We ran r2SCAN on α-BaZn₂As₂ and found that its enthalpy of formation is -0.84 eV atom⁻¹. We ran HSE06 on Ca1 O10 S6 Sb10 in C2/c, monoclinic and found that its enthalpy of formation is -1.06 eV atom⁻¹. When Mg5 Nb1 Rh6 in Cmmm, orthorhombic is calculated with r2SCAN, the enthalpy of formation is -0.60 eV atom⁻¹. We ran r2SCAN+rVV10 on CdC₆H₉N₉·3H₂O in Cc, monoclinic and found that its enthalpy of formation is -0.28 eV atom⁻¹.